Calculated properties

Q: What does r2SCAN-D4//ωB97X-D3(BJ) give for the gas-phase dissociative ionization e⁻ + Te(tBu) → Te + tBu⁺ + 2 e⁻ (remark: not checked against measurements)?
A: The minimum energy thermochemically required for the reaction at 0 K is 8.59 eV.

Q: What does RPBE//rev-vdW-DF2 give for C adlayer on the mixed Al/Ru-terminated RuAl(110) surface (1.01 nm² cell) (remark: not checked against measurements)?
A: The average formation energy per adsorbed species at 1.0 per square nanometre, relative to CH4 and H2 in the gas phase is 1.55 eV, the average formation energy per adsorbed species at 3.9 per square nanometre, relative to CH4 and H2 in the gas phase is 1.49 eV, the average formation energy per adsorbed species at 4.9 per square nanometre, relative to CH4 and H2 in the gas phase is 1.76 eV, the average formation energy per adsorbed species at 5.9 per square nanometre, relative to CH4 and H2 in the gas phase is 1.98 eV, the average formation energy per adsorbed species at 7.9 per square nanometre, relative to CH4 and H2 in the gas phase is 2.23 eV and the average formation energy per adsorbed species at 8.9 per square nanometre, relative to CH4 and H2 in the gas phase is 2.41 eV.

Task: estimate the DFT (PBEsol) result for the band of the bend of SiH bonded to three Si (the higher in wavenumber of 2 such; one mode per cell) at the reacting site after the step Si2H5* → SiH* + SiH4(g) (at two bonded surface atoms (Si-Si2H5 and Si-H)) on otherwise hydrogen-terminated Si(110) surface (1.3 nm² cell) (remark: not checked against measurements; the product may have lower forms).
Answer: IR band intensity per simulation cell (electric field along the surface normal) 0.1 km/mol

Task: estimate the transition-state theory on r2SCAN+rVV10 result for one Kr atom in Si36N22C28H54 model of a-SiCN:H at 39 at% H (at one cell's bottleneck, centred 1.69 Å from the nearest atom of the undisturbed glass, closest contact Kr to H 2.72 Å) (remark: not checked against measurements; the glass is a bond-switching model; uncertain by an order of magnitude or more; a real film may be far more permeable).
Answer: log₁₀ gas permeability in mol·m/(m²·s·Pa), that cell, dilute limit, 25 °C -19.3, log₁₀ gas permeability in mol·m/(m²·s·Pa), that cell, dilute limit, 200 °C -17.3 and log₁₀ gas permeability in mol·m/(m²·s·Pa), that cell, dilute limit, 400 °C -16.3